An In atom (bonded to 5 O; 3.75 Å from the defect) at an O vacancy holding one H (charge -1; as H on metal; the missing O was bonded to 2 Ga and 1 Zn; nearest metals Ga at 1.7 Å, Ga at 1.8 Å, Zn at 3.1 Å, Zn at 3.3 Å and In at 3.4 Å) in underdense amorphous InGaZnO4 of density 5.24 g/cm³ was studied in r²SCAN (remark: such values missed their lab check, which had only other elements; a learned potential made the glass; metals trap two of the electrons, and in HSE06 such forms are almost never as stable as charge +1), where its ¹¹⁵In quadrupole coupling C_Q (eQV_zz/h) equals 92 MHz and its ηQ equals 0.17.